Simulation summary

CdTe, H$_{i}$-V$_{Te}$, in its lowest form at each charge
functional: HSE06 hybrid DFT
remark: the pair may not be bound; not checked against measurements
defect level E(+3/+1) − E$_{v}$, hydrostatic strain with ΔV/V₀ = +1.5%: 0.206 eV
(+3/+1) transition level above the valence band maximum under +2% biaxial (001) in-plane strain, for the lowest-energy orientation: 0.103 eV
defect level E(+3/+1) − E$_{v}$ in the most stable orientation, uniaxially stressed along [110] to -1% strain: 0.005 eV
defect level E(+3/+1) − E$_{v}$ in the most stable orientation, uniaxially stressed along [110] to +1% strain: 0.093 eV